Calculations on aminated monoclinic HfO2(001) (3.8 bridging NH2/nm², 3.8 bridging OH/nm²) after adsorption of 5.7 HCl/nm² (cell area 1.05 nm²) with r2SCAN+rVV10 (remark: a rebuilt layer, which a real surface needn't reach; the starting surface has a lower form) yield a mean net atomic charge (Bader) of added Cl with 2 Hf neighbours of -0.70 e and an average Cl-Hf distance for added Cl with 2 bonded Hf neighbors of 2.636 Å.